Simulation summary

formula	system	theory	remark	result
a free-standing (101) film of 8 cation layers cut from polar orthorhombic (Pca21) ZrO2	polar axis c, with 1 H2O taken up on each face and 1 × (H⁺ taken off on the positive face and H⁺ added on the negative face) per 37 Å² cell	r2SCAN+rVV10	not checked against measurements	change from the bulk in the spacing between cation layers 7 and 8 (counted from the polarization's positive face) -4.5 %
free-standing (010) slab of monoclinic (P21/c) Hf0.5Zr0.5O2 with 8 cation layers	Hf and Zr alternating from plane to plane, clean and uncapped	r2SCAN+rVV10	this method missed its lab check	change from the bulk in the spacing between cation layers 7 and 8 (counted from the face with the higher vacuum level) -7.9 %